{"compound": "InSc2YN4", "space_group": "#99", "system": "(001) plane strained biaxially by -2.25%, remaining dimensions unchanged", "method": "DFT-r2SCAN", "remark": "without LO-TO splitting", "top optical phonon [cm-1]": 628}